Simulation summary

Compound, System, Functional, Remark, Number of contacts per unit area between film Ti and electrode Sr atoms [per nm²], Closest Ti(film)···Sr(electrode) contact [Å], "Average Ti–Sr contact length (Ti in the film, Sr in the electrode) [Å]", Number of contacts per unit area between film Ba and electrode Sr atoms [per nm²], Closest Ba(film)···Sr(electrode) contact [Å], "Average Ba–Sr contact length (Ba in the film, Sr in the electrode) [Å]"
"shorted BaTiO3 FeCAP (P4mm phase, (001) orientation) with SrO-terminated SrRuO3(001) on both sides", "17 cation planes thick, ending in TiO2, at -2% biaxial strain, cubic perovskite SrRuO3 strained to fit the film, abrupt single-domain model, at the interface that the polarization points toward", r2SCAN+rVV10, not checked against measurements, 26.5, 3.37, 3.37, 6.6, 4.07, 4.07